Computed values

the study of adsorption in HSE06 (starting from r2SCAN's structures) run on Li8P2Se (Immm), (013) surface finished: HSE06 adsorption energy of CO = -0.22 eV
the study of adsorption in HSE06 (starting from r2SCAN+rVV10's structures) run on monoclinic digallium triselenide(010) surface, slab: large finished: HSE06 adsorption energy of CO = -0.31 eV
the study of adsorption in HSE06 (starting from r2SCAN+rVV10's structures) run on Ag2MoO4 (Fddd), (001) surface finished: HSE06 adsorption energy of CO = -0.18 eV
the study of adsorption in HSE06 (starting from r2SCAN's structures) run on hexagonal silver aluminum oxide(10-10) surface (P6_3/mmc), slab: large finished: HSE06 adsorption energy of CO = -0.39 eV
the study of adsorption in HSE06 (starting from r2SCAN+rVV10's structures) run on orthorhombic PdSiSe(010) surface (Pca2_1), slab: large finished: HSE06 adsorption energy of CO = -0.52 eV
the study of adsorption in HSE06 (starting from r2SCAN's structures) run on tetragonal AgCu2TaS4(001) surface (P-42m), slab: large finished: HSE06 adsorption energy of CO = -0.88 eV
the study of adsorption in HSE06 (starting from r2SCAN's structures) run on orthorhombic AgBi5Nb4O18(100) surface (Pmc2_1), slab: large finished: HSE06 adsorption energy of CO = -0.88 eV
the study of adsorption in HSE06 (starting from r2SCAN's structures) run on monoclinic ordered CuGaGe0.5Si0.5S4(010) surface (C2), slab: large (remark: on one of two sides that nearly tie) finished: HSE06 adsorption energy of CO = -0.76 eV
the study of adsorption in HSE06 (starting from r2SCAN's structures) run on trigonal NiPd2Si6(0001) surface (P-3m1) finished: HSE06 adsorption energy of CO = -0.60 eV
the study of adsorption in HSE06 (starting from r2SCAN's structures) run on tetragonal CuZn2ScS4(101) surface (I-42m), slab: large finished: HSE06 adsorption energy of CO = -0.55 eV
the study of adsorption in HSE06 (starting from r2SCAN's structures) run on hexagonal LiBaP(10-12) surface (P6_3/mmc), slab: large finished: HSE06 adsorption energy of CO = -0.70 eV
the study of adsorption in HSE06 (starting from r2SCAN's structures) run on CuFeS2 (Pna21), (100) surface, slab: large finished: HSE06 adsorption energy of CO = -0.57 eV